Calculated properties

hexagonal Nb3AsSe3 in P63/m by r2SCAN => Nb 4d orbital occupancy per atom 4.3, band center ε_4d − E_F of occupied Nb states -2.76 eV, As 4s orbital occupancy per atom 1.5, band center ε_4s − E_F of occupied As states -11.72 eV, As 4p orbital occupancy per atom 3.6, band center ε_4p − E_F of occupied As states -3.75 eV
orthorhombic La3Gd5O12 in I212121 by r2SCAN => Gd 4f orbital occupancy per atom 7.1, occupied Gd 4f band center relative to the valence band maximum -2.03 eV, O 2p orbital occupancy per atom 4.8, occupied O 2p band center relative to the valence band maximum -1.41 eV
orthorhombic PtVSe5 in Cmcm by r2SCAN+rVV10 => Pt 5d orbital occupancy per atom 8.5, band center ε_5d − E_F of occupied Pt states -3.97 eV, V 3d orbital occupancy per atom 3.8, band center ε_3d − E_F of occupied V states -2.35 eV, Se 4p orbital occupancy per atom 4.2, band center ε_4p − E_F of occupied Se states -3.39 eV
monoclinic Ce2UNpN6 in P21/c by r2SCAN => Ce 5d orbital occupancy per atom 1.3, band center ε_5d − E_F of occupied Ce states -3.60 eV, Ce 4f orbital occupancy per atom 1.1, band center ε_4f − E_F of occupied Ce states -0.61 eV, U 6d orbital occupancy per atom 1.8, band center ε_6d − E_F of occupied U states -4.25 eV
tetragonal LiCeOTe in P4/nmm by r2SCAN => Te 5s orbital occupancy per atom 1.7, occupied Te 5s band center relative to the valence band maximum -11.42 eV, Te 5p orbital occupancy per atom 5.0, occupied Te 5p band center relative to the valence band maximum -2.92 eV
tetragonal Mg6InSn in P4/mmm by r2SCAN => Sn 5p orbital occupancy per atom 4.2, band center ε_5p − E_F of occupied Sn states -2.74 eV
orthorhombic VCrRu in Amm2 by r2SCAN => V 3d orbital occupancy per atom 3.8, band center ε_3d − E_F of occupied V states -2.37 eV, Cr 3d orbital occupancy per atom 5.0, band center ε_3d − E_F of occupied Cr states -2.29 eV, Ru 4d orbital occupancy per atom 7.3, band center ε_4d − E_F of occupied Ru states -3.24 eV
Rb5AlMo4O16 in P1 by r2SCAN => Rb 4p orbital occupancy per atom 6.0, occupied Rb 4p band center relative to the valence band maximum -8.68 eV, Al 3p orbital occupancy per atom 0.6, occupied Al 3p band center relative to the valence band maximum -4.16 eV, Mo 4d orbital occupancy per atom 3.5, occupied Mo 4d band center relative to the valence band maximum -3.75 eV
LaSc2Fe in P4/mmm by r2SCAN => La 5d orbital occupancy per atom 2.6, band center ε_5d − E_F of occupied La states -0.99 eV, La 4f orbital occupancy per atom 0.1, band center ε_4f − E_F of occupied La states -0.58 eV, Sc 3d orbital occupancy per atom 1.8, band center ε_3d − E_F of occupied Sc states -1.20 eV
tetragonal BiPtInO6 in P42nm by r2SCAN => Bi 6s orbital occupancy per atom 1.1, band center ε_6s − E_F of occupied Bi states -9.76 eV, Bi 6p orbital occupancy per atom 1.1, band center ε_6p − E_F of occupied Bi states -4.93 eV, Pt 5d orbital occupancy per atom 7.5, band center ε_5d − E_F of occupied Pt states -3.86 eV
HfZr2C2 in C2/c by r2SCAN => Hf 5d orbital occupancy per atom 2.8, Zr 4d orbital occupancy per atom 2.8, band center ε_4d − E_F of occupied Zr states -2.44 eV, C 2p orbital occupancy per atom 3.3, band center ε_2p − E_F of occupied C states -3.06 eV
galenobismutite (PbBi2S4) by r2SCAN+rVV10 => S 3p orbital occupancy per atom 4.7, occupied S 3p band center relative to the valence band maximum -2.23 eV